Simulation summary

The initial uptake of tetrakis(dimethylamido)hafnium after the inhibitor hexamethyldisilazane (100 Pa; a layer with a one-molecule gap in each cell wherever it stays) on bare W(110) against amorphous Si3N4 having 4.3 NH2 and 4.3 NH sites per nm² (precursor partial pressure 10 Pa) was studied in transition-state theory on r²SCAN+rVV10 (no better than guessing on published processes) (remark: this method missed its lab check on sticking probabilities; first steps on ideal surfaces, not a film's selectivity; one patch of a glass that a learned potential made; the slab has a lower form; this approach missed its lab check on selectivity), where its log10 of the ratio of the uptake rate on W(110) to that on Si3N4 at 150 °C equals 0.8, its log10 of the ratio of the uptake rate on W(110) to that on Si3N4 at 250 °C equals 2.3 and its log10 of the ratio of the uptake rate on W(110) to that on Si3N4 at 350 °C equals 3.4.